First-principles data

When an O atom (bonded to 2 In and 1 Zn at 1.89 to 2.07 Å) in amorphous InGaZnO4 of low density (4.75 g/cm³) (defect-free, quenched sample 7) is calculated with LAK on r2SCAN geometries (remark: such values missed their lab check; a learned potential made the glass), the oxygen-17 quadrupolar coupling C_Q is 4.70 MHz.